Calculated properties

oxygen vacancy near the a-HfO2/a-InGaZn4O7 interface, 6.7 Å into the amorphous InGaZn4O7 from interface 1, total charge +1, reaction: H in the O vacancy → the vacancy + H on a nearby anion by HSE06 (remark: one path at one site in one model; the products have a lower arrangement; not checked against measurements) → E_TS − E_FS 0.57 eV, reaction energy ΔE_r (E_FS − E_IS) 0.46 eV
monoclinic hafnium oxide, point defect S_O, charge +1, spin 1/2, on the O site with 3 Hf at a mean 2.08 Å, about C1 symmetry, nucleus: Hf with 6 O at 2.05 to 2.25 Å and 1 S at 2.43 Å, 2.43 Å from the atom with the most spin by r²SCAN on HSE06 geometries (remark: this charge is never the stable one; the isotropic part lacks core polarization) → isotropic hyperfine coupling constant of ¹⁷⁷Hf 8.38 MHz, ¹⁷⁷Hf anisotropic hyperfine parameter b (A∥ = a + 2b) 3.05 MHz
ZnEt2 adsorbed on amorphous Al2O3 with 7.2 OH per nm², coverage 0.45 per nm², reacted: split into ZnC2H5 (on O) and C2H5 (on Al), 1 Zn-C bond opened by rev-vdW-DF2//r²SCAN+rVV10 (remark: not checked against measurements; one small patch, and a learned potential made the glass; the surface is metastable, as it has a lower form; other products may be lower) → reactive chemisorption energy, gas-phase reference (negative = exothermic) -1.14 eV
alpha-quartz silica, point defect Ir_i, total magnetization (μB): 0 for q = -1, 1 for q = -2, metastable minimum for q = -2 by DD-r²SCAN → (-/2-) level relative to the valence band maximum 9.60 eV, (-/2-) level's depth below the conduction band minimum 0.98 eV
SiH2I2 adsorbed on Si-terminated PtSi(011) (axes b < a < c) precovered with 3.8 CH2CHCH2 per nm², 1.58 nm² surface supercell by r²SCAN+rVV10//rev-vdW-DF2 (remark: the same calculation in rev-vdW-DF2 missed its lab check on clean surfaces) → adsorption energy E_ads (negative = bound) -0.58 eV
the aqueous cleavage of the Si-N bond of Si(OH)3-NHSiH3 (a cluster model of silicon nitride) by HF with H3PO4, 3 further explicit waters, etchant at 1 mol/L, its parts already together, associative path by ωB97M-V/C-PCM//B3LYP-D4 (remark: this method missed its lab check; ωB97M-V's Si-N barriers are far below those from measured etch rates) → activation free energy at 25 °C (largest rise from the reactants or any earlier minimum) 49.1 kJ/mol, decadic logarithm of the Eyring–Polanyi rate per bond in s⁻¹ at 25 °C with the pre-formed etchant complex at 1 mol dm⁻³ 4.2
Mg-doped m-ZrO2 (P21/c), 9.38 cat% Mg, with 4.69% compensating O vacancies, 0 GPa, Zr29Mg3O61 quasirandom supercell, single configuration by r²SCAN (remark: not checked against measurements) → average high-frequency dielectric constant ε_∞ 4.61
tetragonal Ta3Be2 (#127) by r²SCAN + Boltzmann transport (remark: this method missed its lab check; the phonons aren't converged; the mean free path is too short for Boltzmann transport to be reliable) → electron mean free path λ along a at 295 K, from the ρλ product and the phonon-limited resistivity 3.07 nm, electron mean free path λ along c at 295 K, from the ρλ product and the phonon-limited resistivity 3.19 nm, current-weighted electron MFP along a at 295 K 3.39 nm, current-weighted average electronic mean free path in the c direction at 295 K 3.60 nm